Computed values

Task: estimate the r2SCAN+U result for iron oxyfluoride (FeOF) in Pnma, orthorhombic.
Answer: electron mass parallel to the b-axis 4.5 mₑ and effective mass of electrons along the crystallographic c axis 9.7 mₑ